{"compound": "(010)-oriented Sc₄AlGaN₆ surface", "space_group": "C2/m, No. 12", "system": "t_film = 9.2 Å", "method": "DFT (PBE)", "remark": "doubtful: it includes the strain energy of another functional's geometry", "E_surf [J/m^2]": 2.42}
{"compound": "Pt₂STe", "space_group": "R3m, No. 160", "method": "optB88-vdW", "remark": "doubtful: it includes the strain energy of another functional's geometry", "ΔHf [eV per atom]": -0.24}
{"compound": "Al₄AsP₃", "space_group": "P4̄3m, No. 215", "method": "DFT-LDA", "me* [m₀]": 0.29}
{"compound": "(010)-oriented Sn₂Ge₃S₂Te₃ surface", "space_group": "Cm, No. 8", "system": "t_film = 8.3 Å", "method": "DFT (PBEsol)", "ionization energy [eV]": 4.67}
{"compound": "(100)-oriented ZnSnO₃ surface", "space_group": "C2/m, No. 12", "system": "t_film = 19.0 Å", "method": "MACE-MPA-0 (machine-learned potential)", "E_surf [J/m^2]": 0.67}
{"compound": "Al₂TeSe", "system": "isolated sheet", "method": "PBE+D3", "remark": "doubtful", "ionization energy [eV]": 5.42}
{"compound": "(112̄0)-oriented ZnAl₃C₃ surface", "space_group": "R3m, No. 160", "system": "t_film = 5.1 Å", "method": "r2SCAN meta-GGA", "N(E) within ~0.2 eV of EF [states/eV per atom]": 0.158}
{"compound": "GeHf₃Si₂N₈", "space_group": "Pm, No. 6", "method": "DFT (PBEsol)", "me* [m₀]": 0.48}